Computed values

| Crystal | Space group | Case | Functional | Result |
|---|---|---|---|---|
| ordered Sn<sub>0.5</sub>Si<sub>0.5</sub>Se<sub>2</sub> | P-42c | - | HSE06 + SOC | ratio of electrical conductivity to relaxation time at 900 K without doping 0.0064 ×10¹⁸ per Ω m s |
| nickel(II) selenate | Cmcm | at T = 300 K | r²SCAN+U | median mean free path Λ of thermal energy carriers 38 nm; median speed of heat-carrying phonons 3.0 km/s; median relaxation time τ of the heat carriers 11 ps |